Computed values

Task: estimate the HSE06 result for Na₂S₃Zr (C2/m, no. 12).
Answer: computed E_gap 2.71 eV

Task: estimate the r2SCAN result for UZrSi (P4/nmm).
Answer: computed E_gap 0.00 eV

Task: estimate the HSE06 result for Cl₃TlZn (P2₁2₁2₁, no. 19).
Answer: computed E_gap 5.36 eV

Task: estimate the HSE06 result for BaCaO₆Ti₂ (R3m, no. 160).
Answer: computed E_gap 3.87 eV

Task: estimate the HSE06 result for BiO₄Sc (P2/c, no. 13).
Answer: computed E_gap 2.63 eV

Q: What does r2SCAN give for B₂Ni₃Tb (P6/mmm, no. 191) (remark: 4f levels left out)?
A: The computed E_gap is 0.00 eV.

Q: What does HSE06 give for KCuTe (P63/mmc)?
A: The computed E_gap is 1.74 eV.

Q: What does HSE06 give for CFPa (P6₃mc, no. 186)?
A: The computed E_gap is 1.45 eV.